First-principles data

| compound | method | remark | migration energy of the substitutional magnesium–copper vacancy complex along [1$\bar{1}$0] [eV] | migration energy of the substitutional magnesium–copper vacancy complex along [11$\bar{1}$] [eV] | barrier to magnesium migration by an interstitial or interstitialcy mechanism along [1$\bar{1}$0] [eV] | barrier to magnesium migration by an interstitial or interstitialcy mechanism along [11$\bar{1}$] [eV] |
|---|---|---|---|---|---|---|
| Mg diffusion along the symmetrical [1$\bar{1}$0] tilt boundary (Σ = 3, (112) boundary plane) in face-centred cubic Cu | PBEsol | the same calculation in r2SCAN missed its lab check | 0.60 | 1.10 | 0.75 | 1.01 |